Simulation summary

With DFT-r2SCAN, we obtain for S-doped Σ9 (221)[1-10] symmetric tilt grain boundary of fcc Ir (most stable site, one solute atom per 0.89 nm²) a distance between the sulfur solute and its closest iridium neighbor of 2.28 angstrom, a net atomic charge of the S solute (Bader) of -0.21 e and a Voronoi volume VV of solute S of 15.7 Å³.